Calculated properties

[r2SCAN+rVV10] clean Cu(111), inhibitor layer of methanethiol (bound by MeSH → CH3S* + ½ H2), supercell area 1.48 nm², surface density 0.7 molecules per nm²: average S-Cu bond length to the surface = 2.40 Å, mean Bader charge summed over the atoms of a molecule's largest adsorbed fragment = -0.35 e, Δμ per cell vs. the uninhibited surface (positive for positive end outward) = 0.26 e Å